Calculated properties

* polar orthorhombic (Pca21) Hf0.5Zr0.5O2 with Lu on 6.25% of the cation sites and compensating vacancies on 1.56% of the O sites, stress-free, one quasi-random Hf15Zr15Lu2O63 cell, uniform polarization reversal with oxygen crossing the cation planes, through Pbcm: DFT (r2SCAN) (remark: the same calculation in r2SCAN+rVV10 missed its lab check; real films switch at far lower fields) intrinsic coercive field for forward switching, from the steepest slope of the energy path 18.1 MV/cm, backward intrinsic coercive field (maximum-slope estimate from the switching path) 17.0 MV/cm
* ZnO (wurtzite), Mg content 25% of all cation sites, adjacent basal planes filled in turn by Mg, no applied stress, Zn₃₆Mg₁₂O₄₈ supercell, polarization reversed uniformly by way of the layered hexagonal phase: r2SCAN+rVV10 (remark: this method missed its lab check; real films switch at far lower fields) intrinsic coercive field for forward switching, from the steepest slope of the energy path 14.0 MV/cm, backward intrinsic coercive field (maximum-slope estimate from the switching path) 14.0 MV/cm
* polar orthorhombic (Pca21) HfO2 with Ti on 6.25% of the cation sites, (001) film at -3% biaxial strain, one quasi-random Hf30Ti2O64 cell, uniform polarization reversal with oxygen crossing the cation planes, through Pbcm: DFT (PBEsol) (remark: the same calculation in r2SCAN+rVV10 missed its lab check; real films switch at far lower fields) intrinsic coercive field for forward switching, from the steepest slope of the energy path 18.5 MV/cm, backward intrinsic coercive field (maximum-slope estimate from the switching path) 18.4 MV/cm
* vacancy-compensated Ni-doped Pca2₁ ZrO₂, Ni on 9.38% of cation sites and vacancies on 4.69% of O sites, zero pressure, single Zr₂₉Ni₃O₆₁ SQS realization, uniform (no nucleation or domain walls) switching through the tetragonal phase: DFT (r2SCAN) (remark: the same calculation in r2SCAN+rVV10 missed its lab check; probably an upper bound; real films switch at far lower fields) intrinsic coercive field for forward switching, from the steepest slope of the energy path 5.7 MV/cm, backward intrinsic coercive field (maximum-slope estimate from the switching path) 4.2 MV/cm